hydroxylated m-ZrO₂(1̄11) at a bridging OH coverage of 4.5 nm⁻², surface Zr atom (bonded to 6 O, and to I of the adsorbate; 1.5 Å below the adsorbate-free surface's top heavy atom; one of 2 alike) beside intact adsorbed HfI4, coverage 0.75 per nm²
functional: PBEsol ΔSCF on r2SCAN+rVV10 geometries
remark: its lab check passed, but had no case like this; a bond of the surface opens; less sure for a transition metal in a compound
core-level Zr 3d5/2 binding-energy shift (relative to the substrate's own line): 0.07 eV

non-crystalline In–Ga–Zn oxide with [In]:[Ga]:[Zn] = 1:1:4, O atom (bonded to 1 In, 1 Ga and 1 Zn at 1.80 to 2.09 Å), defect-free, quenched sample 5
functional: LAK on r2SCAN geometries
remark: such values missed their lab check; a learned potential made the glass
quadrupole coupling C_Q of ¹⁷O: 3.18 MHz

α-cristobalite SiO₂(101) with 4.9 Q³ silanols/nm², N atom (in C6H17N3Zr; bonded to 2 C and Zr; N-C 1.35 to 1.46 Å, N-Zr 2.10 Å) of the adsorbed product of the step O-Zr(NMe2)3* + H → O-Zr(NMe2)2(NMeCH2)* + H2 (earlier: Zr(NMe2)4 binds at O-H and loses NMe2 as HNMe2), coverage 0.61 per nm²
functional: PBEsol ΔSCF on r2SCAN+rVV10 geometries
remark: its lab check passed, but had no case like this; the product may have lower forms
core-level N 1s binding energy (from the vacuum level of the adsorbate-free surface, calibrated to one measured line): 403.73 eV

non-crystalline In–Ga–Zn oxide with [In]:[Ga]:[Zn] = 2:1:3, nearest metal to an H on metal at interstitial H (charge -1)
functional: DFT-r2SCAN
remark: such values missed their lab check, which had only other elements; a learned potential made the glass; some sites include a lasting rearrangement of the glass; most sites probably have a lower form
size of the quadrupole coupling C_Q of ¹¹⁵In (mean over 6 sites where that is In): 333 MHz
size of the quadrupole coupling C_Q of ¹¹⁵In (lowest of 6 sites where that is In): 121 MHz
size of the quadrupole coupling C_Q of ¹¹⁵In (highest of 6 sites where that is In): 470 MHz
scatter (1σ) of the size of the quadrupole coupling C_Q of ¹¹⁵In (over 6 sites where that is In): 117 MHz
size of the quadrupole coupling C_Q of ¹¹⁵In (mean over the 3 sites where it's bonded to 4 O and 1 H): 357 MHz
size of the quadrupole coupling C_Q of ¹¹⁵In (mean over the 3 sites where it's bonded to 5 O and 1 H): 309 MHz

m-HfO₂, (W_Hf + Oᵢ) complex, charge -1, spin 1/2, about C1 symmetry, nucleus: Hf with 8 O at 2.06 to 2.44 Å, 3.4 Å from the atom with the most spin
functional: DD-PBE0 on HSE06 geometries
remark: hardly checked against measurements for such a metal; the isotropic part lacks core polarization
isotropic ¹⁷⁷Hf hyperfine coupling a: 26.4 MHz
axial ¹⁷⁷Hf hyperfine coupling b (A∥ = a + 2b): 0.64 MHz

ZrSiO4 (space group I41/amd), interstitial C
functional: DFT-HSE06
distance from the C atom to its nearest neighbour, O (charge +4): 1.38 Å
distance from the C atom to its nearest neighbour, O (charge +2): 1.23 Å
distance from the C atom to its nearest neighbour, O (charge 0): 1.27 Å
distance from the C atom to its nearest neighbour, O (charge -1): 1.37 Å
distance from the C atom to its nearest neighbour, O (charge -2): 1.47 Å

amorphous Ta2O5 with 4.7 OH per nm², etch step *Ta + *OH + HF(g) → *Ta-F + H2O(g) (HF turning OH into H2O), at a site with one Ta that starts bonded to O at 1.90, O at 1.90, O at 1.90, O at 2.04, O at 2.09 and O at 2.10 Å, 1.27 nm² cell
functional: RPBE//r2SCAN+rVV10
remark: not checked against measurements; one patch of a glass that a learned potential made; the surface is metastable, as it has a lower form
reaction energy (from the separated reactants to the separated products): 0.37 eV
reaction energy (from the separated reactants to the separated products, at the best site found): -0.61 eV
reaction energy (from the separated reactants to the adsorbed products, before desorption): -0.20 eV

the reaction Rh(C2H4)2(acac)* → Rh(CH3C(O)CHC(CH2)O)(C2H4)2* + H* on Rh(211) precovered with 11.2 B per nm², 1.78 nm² cell, acac: acetylacetonate
functional: harmonic transition-state theory on RPBE//rev-vdW-DF2
remark: may be too fast, as any rise to the separated fragments isn't counted
log10 of the forward rate constant in s⁻¹ (200 °C): 5.6
log10 of the forward rate constant in s⁻¹ (300 °C): 6.9
log10 of the forward rate constant in s⁻¹ (400 °C): 7.8
log10 of the reaction probability per collision from the gas (300 °C): -14.5

nitrogen vacancy near the Si₃N₄/GaN(11̄00) interface, 4.1 Å into the amorphous Si3N4 from interface 2, at a site bonded to 3 Si
functional: HISS
remark: one site in one model; one charge is only metastable; the same calculation in HSE06 missed its lab check
transition level above valence band of GaN (+1/0): 4.23 eV
transition level above valence band of GaN (+1/-1): 4.25 eV
transition level above valence band of GaN (0/-1): 4.26 eV

individual boron atom on otherwise adsorbate-free W₂N(001) with a tetragonal β-Mo₂N-type lattice
functional: rev-vdW-DF2
remark: not checked against measurements; the surface is metastable, as it has a lower form; one such structure, met by chance
adsorption energy from the free atom, once it has entered or rearranged the surface: -7.061 eV

chd adsorbed on Ru(0001) precovered with 3.1 Me-amd per nm², 1.59 nm² cell, Me-amd: N,N'-dimethylacetamidinate, chd: 1,3-cyclohexadiene
functional: rev-vdW-DF2
net Bader charge on the adsorbate: 0.00 e
work function change on adsorption: 0.05 eV
highest harmonic wavenumber of the adsorbate: 3084 cm-1

CH₃CH(CH₃)OH(ads) → CH₃CH(CH₂)OH(ads) + H(ads) on acetylacetonate-covered Ir(111) (3.1 ligands/nm²), 1.61 nm² cell, acac: acetylacetonate
functional: rev-vdW-DF2
remark: this method missed its lab check on clean surfaces' barriers; the layer has a lower arrangement that the search missed; the layer rearranges into a higher form than its reference, and a lower one may exist; the search may have missed a lower arrangement of the layer; it binds differently on the clean surface; the clean surface's cell may differ in width
energy of the transition state less that on the clean surface, both relative to the gas: 1.05 eV

amorphous SiBCN (hydrogen content 8 at.%, cell composition Si₂₈B₂₄N₅₄C₈H₁₀), reaction B-C + HBr → B-Br + H-C of one molecule with one B-C bond, at one 1.57 Å bond picked as typical, with the attacked B bonded to 2 N and 1 C, and the leaving C to 2 B and 2 Si at angles of 108°, 113° and 114° to the bond
functional: r2SCAN+rVV10
remark: the glass is a bond-switching model; other bonds change too; this glass's gap and easiest reactions may be those of defects
zero-point correction to the transition-state energy (relative to the free gas and the empty glass): -0.01 eV

the reaction Pt(CH3)2(cod)(g) + CH3CH2OH(g) → Pt(s) + cod(g) + CH3CHO(g) + 2 CH4(g), cod: 1,5-cyclooctadiene
functional: CCSD(T) with measured sublimation enthalpies
reaction enthalpy at 298 K: -1.12 eV

a single Ni adatom on Pd(111)
functional: DFT-PBEsol
distance to the nearest Pd atom (at the easiest hop's saddle): 2.32 Å
height above the clean surface's outermost atom (at the easiest hop's saddle): 1.71 Å
Bader charge (at the easiest hop's saddle): 0.28 e
magnitude of its Hirshfeld spin moment (at the easiest hop's saddle): 1.07 μB

non-crystalline In–Ga–Zn oxide with [In]:[Ga]:[Zn] = 2:3:1, Ga atom (bonded to 4 O; 3.84 Å from the defect) at an O vacancy with one H 3.4 Å away (charge -1; as H on metal; the missing O was bonded to 2 In, 1 Ga and 1 Zn; the metals nearest to the vacant site are In at 1.5 Å, In at 1.8 Å, In at 2.6 Å, In at 2.8 Å and Ga at 3.4 Å)
functional: HSE06 on r2SCAN geometries
remark: such values missed their lab check; a learned potential made the glass; metals trap two of the electrons, and in HSE06 such forms are almost never as stable as charge +1
quadrupole coupling C_Q of ⁷¹Ga: 20.0 MHz